r2SCAN+rVV10 run on Rh2O3(II)-type Fe2O3 in Pbcn, Mn substituting for Fe, 1 in 16 finished: calculated ε(lowest unoccupied) − ε(highest occupied) = 0.000 eV
PBEsol run on Cu2InAlO4 (copper indium aluminum oxide) in #51, neutral In vacancy, supercell of 32 atoms finished: total magnetization of the cell = 3 Bohr magnetons, largest single-site spin moment (m_max) = 0.275 Bohr magnetons
HSE06 run on BaO, (10-10) film, about 8 Å thick, with Sr for the outermost Ba finished: conduction band minimum below the vacuum level = 1.22 eV
r²SCAN run on Mg2PbF6 (magnesium lead fluoride) in #162 finished: E_f = -3.43 eV/atom
r²SCAN run on Sc2TiB6 (scandium titanium boride) in #191 finished: E_f = -0.97 eV/atom
vdW-DF-cx run on CoPt2 in I4/mmm, (100) surface, 5.4 Å film (remark: doubtful: it includes the strain energy of another functional's geometry) finished: surface energy = 2.73 J/m²
HSE06 run on InGa3As4 in P3m1, Si substituting for In, 1 in 4 (remark: doubtful) finished: substitutional energy = 1.34 eV
optPBE-vdW run on HfTi2Ge2 (hafnium titanium germanide) in #127, (100) slab, 10.4-Å-thick slab finished: density of states N(E) averaged over approximately E_F ± 0.2 eV = 1.046 states/eV per atom
MACE-MPA-0 (machine-learned potential) run on MgYPt2Si2 (magnesium yttrium platinum silicide) in #164 finished: G_H = 51.42 GPa, Hill-averaged Young's modulus = 133.2 GPa, elastic tensor component C11 = 240.5 GPa, elastic tensor component C12 = 103.0 GPa, elastic tensor component C13 = 60.45 GPa, elastic tensor component C33 = 121.2 GPa
HSEsol run on Fe-Ga compound Fe2Ga3 in #164, (0001) slab, 9.8-Å-thick slab finished: density of states N(E) averaged over approximately E_F ± 0.2 eV = 0.345 states/eV per atom, spin polarization P close to the Fermi level = -17.84 %, largest single-site spin moment (m_max) = 3.067 Bohr magnetons
r²SCAN run on SnGe11 (tin germanide) in #6, neutral Ge vacancy (site 5 of 11), tin-rich, 24 atoms/cell finished: defect formation energy = 2.74 eV
HSE06 run on MgZr3O (magnesium zirconium oxide) in #221, neutral Zr on the Mg site, supercell size: 35 atoms, reference: pure elements (remark: doubtful: it includes the strain energy of another functional's geometry) finished: defect formation energy = -0.87 eV